Within r²SCAN+rVV10//rev-vdW-DF2, the reaction Ru(dmpd)2* → Ru(CH3C(CH)CHC(CH2)CH3)(dmpd)* + H* on Ru(0001) precovered with 3.8 NH per nm² (1.59 nm² cell, dmpd: 2,4-dimethylpentadienyl) (remark: the same calculation in rev-vdW-DF2 missed its lab check on clean surfaces' barriers) is found to have an Ea from the adsorbed reactant of 0.13 eV and a ΔETS relative to the clean surface (gas-phase reference for both) of 0.69 eV. Within optB88-vdW//rev-vdW-DF2, H-H bond scission in adsorbed H2 to give 2 H* on Ir(211) precovered by 9.1 O nm⁻² (simulation cell of 1.09 nm² in the surface plane) (remark: the same calculation in rev-vdW-DF2 missed its lab check on clean surfaces' barriers; a pose with a barely broken bond is lower; an adsorbed state may be short-lived; the layer has a lower arrangement that the search missed; the search may have missed a lower arrangement of the layer; the saddle is mainly another motion than the bond's breaking) is found to have an Ea from the adsorbed reactant of 0.16 eV. Mo(CH2CHCHCH2)3(a) → Mo(CH2CHCHCH2)2(CH2CHCCH2)(a) + H(a) on the Mo(110) surface with a preadsorbed oxygen density of 11.4 atoms/nm² (simulation cell of 1.75 nm² in the surface plane) was studied in RPBE//rev-vdW-DF2 (remark: the layer has a lower arrangement that the search missed; the barrier may be far too high, as the path may not begin at the reactant's lowest pose; the layer rearranges into a higher form than its reference, and a lower one may exist), where its Ea from the adsorbed reactant equals 1.57 eV. Within r²SCAN+rVV10//rev-vdW-DF2, the reaction Ru(chd)(CO)3* → Ru(chd)(CO)2* + CO* on Ru/Si-terminated CsCl-type RuSi(110) (chd: 1,3-cyclohexadiene) (remark: the same calculation in rev-vdW-DF2 missed its lab check) is found to have an Ea from the adsorbed reactant of 0.31 eV and an ETS relative to the gas-phase reactant of -1.69 eV. Within RPBE//rev-vdW-DF2, the reaction Rh(CH2CHCHCH2)(Cp)* → Rh(CH2CHCHCH2)* + (Cp)* on Rh(111) precovered with 10.2 O per nm² (1.57 nm² cell) (remark: an adsorbate's ring lies on the surface, and has nearly left its metal; the saddle has no imaginary mode on a rigid slab; the reactant is unbound in this method, so this means little; the top lies below the separated reactants or products) is found to have an Ea from the adsorbed reactant of -0.02 eV. Within r²SCAN+rVV10//rev-vdW-DF2, Al–Cl bond cleavage in adsorbed Al(N(CH3)2)Cl to give adsorbed Al(N(CH3)2) and Cl on Al/Ru-terminated RuAl(110) (remark: the same calculation in rev-vdW-DF2 missed its lab check; the slab's lower magnetic state isn't used) is found to have an Ea from the adsorbed reactant of 0.32 eV. the reaction Mo(CO)2* → Mo(CO)* + CO* on Mo/Si-terminated tetragonal MoSi2(110) was studied in rev-vdW-DF2 (remark: this method missed its lab check), where its Ea from the adsorbed reactant equals 0.74 eV. Within rev-vdW-DF2, CH3C(CH2)N* → CH3CN* + CH2* on Si/CoSi2(111) (Si-terminated substrate, 16.1 added Si/nm²) (simulation cell of 1.12 nm² in the surface plane) (remark: this method missed its lab check on clean surfaces' barriers) is found to have an Ea from the adsorbed reactant of 1.89 eV, a transition-state energy relative to the separately adsorbed products of 0.54 eV and a ΔETS relative to the clean surface (gas-phase reference for both) of 0.69 eV. Within r²SCAN+rVV10//rev-vdW-DF2, the reaction NiCp(NO)* → Ni(cyclo[CCHCHCHCH])(NO)* + H* on Ni/Si-terminated NiSi(111) precovered with 5.2 CH3 per nm² (simulation cell of 1.16 nm² in the surface plane) (remark: the same calculation in rev-vdW-DF2 missed its lab check on clean surfaces' barriers; the layer rearranges into a higher form than its reference, and a lower one may exist; an adsorbed state may be short-lived; the barrier may be too high, as the path starts above the reactants' lowest state) is found to have an Ea from the adsorbed reactant of 1.85 eV. the reaction ZrCpCl* → Zr(Cp)* + Cl* on Si-terminated ZrSi2(021) (axes c < a < b) was studied in r²SCAN+rVV10//rev-vdW-DF2 (remark: the same calculation in rev-vdW-DF2 missed its lab check), where its Ea from the adsorbed reactant equals 0.70 eV. Within r²SCAN+rVV10//rev-vdW-DF2, the reaction Co(iPr-amd)2* → Co(CH3CH(CH3)NC(CH3)NC(CH3)CH3)(iPr-amd)* + H* on Co/Si-terminated CoSi(100) precovered with 14.1 Si per nm² (1.56 nm² cell, iPr-amd: N,N'-diisopropylacetamidinate) (remark: the same calculation in rev-vdW-DF2 missed its lab check on clean surfaces' barriers; the surface itself rearranges; DFT didn't follow the whole path; the slab's lower magnetic state isn't used; may be bound too weakly, as this method favours another spin) is found to have an Ea from the adsorbed reactant of 1.49 eV and an ETS relative to the gas-phase reactant of -0.19 eV. Within RPBE//rev-vdW-DF2, the reaction Al(dmap)I2* → Al(dmap)I* + I* on Al/Cu-terminated η2-CuAl(001) (axes b < c < a) (dmap: 1-dimethylamino-2-propoxide) is found to have an Ea from the adsorbed reactant of 0.36 eV and an ETS relative to the gas-phase reactant of -0.36 eV.